Computed values

Compound, Method, Remark, log10 k_fwd (s⁻¹) at 200 °C, log10 k_fwd (s⁻¹) at 300 °C, log10 k_fwd (s⁻¹) at 400 °C, "log10(k_rev/s⁻¹) at 300 °C, per site at unit coverages", Reactive sticking coefficient at 300 °C (log10)
MoO₂Br₂* → MoOBr₂* + O* on Mo(111), harmonic transition-state theory on RPBE//rev-vdW-DF2, it probably has a faster way to split, 6.8, 7.9, 8.7, 7.4, 0.0